Mo-site-doped 2H-MoTe2 (P63/mmc) with an atomic ratio Ru/(Mo + Ru) of 4.17% (5.4×10²⁰ cm⁻³) (layered bulk, q = 0 dopants in a periodic supercell, cell fixed at the host r2SCAN+rVV10 lattice, dopant site mm2, spin-orbit coupling not included) was studied in LAK on r2SCAN+rVV10 geometries (remark: not checked against measurements; another form is close in energy, and other methods may prefer it), where its VBM energy of the doped crystal relative to the pristine VBM, after alignment at the host cores equals -0.064 eV, its band-unfolding weight of the VBM state equals 86 %, its VBM weight on Ru equals 2.7 %, its dopant-induced CB edge shift (host-core reference) equals 0.005 eV, its Bloch character retained by the conduction band edge equals 72 % and its fraction of the conduction band edge state on ruthenium equals 4.1 %.
Bi on Ga's site in zinc-blende GaAs (space group F-43m) (in its lowest form at each charge) was studied in HSE06, where its relaxation volume of the defect with charge +2, electron chemical potential at the VBM equals 20.8 Å3, its relaxation volume in charge state +2 with the Fermi level at the conduction band minimum equals 58.3 Å3, its sensitivity of the defect formation energy to biaxial tensile strain in the (001) plane, charge state +2, electron chemical potential at the VBM equals -108 meV/% and its dE^f/dε under [110] uniaxial tension, charge state +2, EF = EV equals -53 meV/%.
The Y_Hf-H_i associate in ferroelectric orthorhombic HfO2 (charge -1, spin 1/2, about C1 symmetry, nucleus: Y with 7 O at 2.19 to 2.36 Å and 1 H at 2.39 Å, part of the defect, 2.39 Å from the atom with the most spin) was studied in HSE06 (remark: this charge is never the stable one; the electron may be partly the host's own; the isotropic part lacks core polarization), where its ⁸⁹Y isotropic hyperfine coupling constant equals 4.98 MHz and its anisotropic ⁸⁹Y hyperfine parameter b (A∥ = a + 2b) equals 0.09 MHz.
Within r2SCAN on r2SCAN+rVV10 geometries, reacted W(CO)6 (split into C6O5W (on Al and N) and O (on Al)) on bare AlN(10-10) (coverage 1.08 per nm²) (remark: other products may be lower) is found to have an adsorption-induced vacuum level shift ΔE_vac (relative to the surface without adsorbate) of 0.43 eV.